Calculated properties

OFR2 predicts that Si_Al in AlY3N (space group Pm-3m) (sublattice concentration 1/8) (remark: doubtful: it includes the strain energy of another functional's geometry) has a substitution energy of -0.03 eV.

r²SCAN predicts that Co_Ru in Ni2RuMgC (space group P4/mmm) (sublattice concentration 1/6) has a substitution energy of 0.38 eV.

r²SCAN gives a CsClF6(11-20) slab (space group R-3) (15.8 Å thin film) a surface energy of 0.09 J/m2.

HSE06 gives a Ni3Ge(100) slab (space group I4/mmm) (5.4 Å thin film) (remark: doubtful: it includes the strain energy of another functional's geometry) a surface energy of 1.96 J/m2.

r2SCAN+rVV10 gives a Cu5CoY6(001) slab (space group Immm) (7.2 Å thin film) a work function of 3.31 eV.

PBEsol gives an Ag2Au2La(101) slab (space group I4/mmm) (11.5 Å thin film) a surface energy of 1.16 J/m2.

r2SCAN+SOC predicts that a TaBa2N3(001) slab (space group C2/c) (6.6 Å thin film) (remark: doubtful: it includes the strain energy of another functional's geometry) has a surface energy of 0.75 J/m2.

PBEsol gives CsGeBiBr6 (space group P312) a bulk modulus of 11 GPa.

HSE12 predicts that Sc2Pd3Au4 (space group C2/m) has a density of states within about 0.4 eV of the Fermi level of 0.341 states/eV per atom.

LDA predicts that Zr2MgBaO6 (space group I-42m) (remark: doubtful: it includes the strain energy of another functional's geometry) has a formation energy of -3.50 eV/atom.

SCAN+rVV10 gives Cl substituting for O (site 3 of 3) in La2CrO6 (space group C2/c) (1 in 24) a net spin moment of the cell of 0.999 μB and a largest spin moment on one atom of 0.899 μB.

r2SCAN+rVV10 gives O substituting for N (site 2 of 3) in Mg3CrN4 (space group Pmn21) (1 in 16) (remark: doubtful) a calculated widest gap near the Fermi level of 1.318 eV.